{"compound": "NbMn2", "space_group": "P63/mmc", "system": "(11-20) surface", "method": "r2SCAN", "specific surface energy [J m-2]": 2.2}
{"compound": "P4O6(1 1 1)", "space_group": "I-43m", "method": "r2SCAN+rVV10", "specific surface energy [J m-2]": 0.1}
{"compound": "Zr2SiN(11-20)", "space_group": "P63/mmc", "method": "r2SCAN", "specific surface energy [J m-2]": 1.7}
{"compound": "AlIr2O6", "space_group": "P321", "system": "(10-11) surface", "method": "r2SCAN", "specific surface energy [J m-2]": 2.0}
{"compound": "Ca2TaMoO6", "space_group": "P21/m", "system": "(010) surface", "method": "r2SCAN+U+rVV10", "specific surface energy [J m-2]": 1.6}
{"compound": "Ti4BeN2(1 3 0)", "space_group": "Cmcm", "method": "PBEsol", "specific surface energy [J m-2]": 2.2}
{"compound": "Hf2CoIn(1 1 0)", "space_group": "Fm-3m", "method": "r2SCAN+rVV10", "specific surface energy [J m-2]": 1.8}
{"compound": "KTl(CN)4(1 0 1)", "space_group": "I41/a", "method": "r2SCAN+rVV10", "specific surface energy [J m-2]": 0.2}
{"compound": "MnZrO3(0001)", "space_group": "R-3", "method": "r2SCAN+U", "specific surface energy [J m-2]": 0.8}
{"compound": "Ta2V3Si(11-21)", "space_group": "P63/mmc", "method": "r2SCAN", "specific surface energy [J m-2]": 2.7}
{"compound": "η-Hf3N2(01-12)", "space_group": "R-3m", "method": "r2SCAN+rVV10", "specific surface energy [J m-2]": 2.8}
{"compound": "LuRu", "space_group": "Pm-3m", "system": "(111) surface", "method": "r2SCAN", "specific surface energy [J m-2]": 1.8}
{"compound": "La4Bi2S9(1 0 0)", "space_group": "Pnma", "method": "r2SCAN+rVV10", "specific surface energy [J m-2]": 0.7}
{"compound": "La3Ti2N6(1 1 4)", "space_group": "I4/mmm", "method": "r2SCAN", "specific surface energy [J m-2]": 1.3}
{"compound": "alpha-Fe6Ga5(1 1 -2)", "method": "r2SCAN", "specific surface energy [J m-2]": 1.7}
{"compound": "V6MnGa(2 1 0)", "space_group": "Pm-3", "method": "r2SCAN", "specific surface energy [J m-2]": 2.5}